DFT results

With HSE06, we obtain for ordered Cs₀.₅Rb₀.₅BaAs₀.₅Sb₀.₅ [P4mm, no. 99] an alloy formation enthalpy from the P4mm parent compounds Cs₂Ba₂AsSb and Rb₂Ba₂AsSb of 0.231 meV per atom.